Computed values

Q: What does r2SCAN+U give for CaMg30CoO32 in P4/mmm?
A: The volume magnetization μ0M is 0.058 T.

Task: estimate the r2SCAN result for Mg2Cu5Ga4 in Fmmm.
Answer: Im ε_inter at ħω = 0.5 eV 40, Im ε_inter at ħω = 0.75 eV 42, Im ε_inter at ħω = 1 eV 58, Im ε_inter at ħω = 1.25 eV 53, Im ε_inter at ħω = 1.5 eV 39 and Im ε_inter at ħω = 2 eV 22

Task: estimate the r2SCAN shifted to the HSE06 gap result for orthorhombic Au(AsF6)F in Imma.
Answer: calculated offset of the absorption onset above the band gap 0.10 eV, E_onset (direct absorption, α = 10/μm) 2.75 eV, direct contribution to the absorption coefficient at 589 nm 0.00 per μm and photovoltaic efficiency limit of a 0.5 μm film from direct optical transitions 5.1 %

Q: What does r2SCAN give for tetragonal thorium copper silicide ThCu4Si3 in P4/mmm?
A: The volume-normalised absorption cross-section of a small spherical particle in water over 400–700 nm is 13 μm²/μm³ and the volume-normalised absorption cross-section of a small spherical particle in water over 700–1350 nm is 7.8 μm²/μm³.